Simulation summary

| Formula | Space group | Method | Result |
|---|---|---|---|
| MnCaLiH8 | #82 | r2SCAN shifted to the HSE06 gap | ordinary refractive index at 589 nm 1.94; refractive index for 589 nm light polarised parallel to the c-axis 1.96 |
| Ga5Y | #65 | r2SCAN | Im ε_inter at ħω = 0.5 eV 140; Im ε_inter at ħω = 0.75 eV 101; Im ε_inter at ħω = 1 eV 66; Im ε_inter at ħω = 1.25 eV 52; Im ε_inter at ħω = 1.5 eV 45; Im ε_inter at ħω = 2 eV 37 |